* an O vacancy with added 2 F near the interface of amorphous SiO2 on amorphous InGaZnO4 (model 2), 5.7 Å into the amorphous SiO2 from interface 1: HSE06 hybrid DFT (remark: one site in one model; not checked against measurements) energy of reaction for passivation, atoms referenced to F<sub>2</sub> molecules, Fermi energy at midgap of a-InGaZnO<sub>4</sub> (negative = exothermic) -8.29 eV, passivation energy from 2 HF with H<sub>2</sub> as by-product, negative when exothermic, Fermi level mid-gap in amorphous InGaZnO<sub>4</sub> -2.48 eV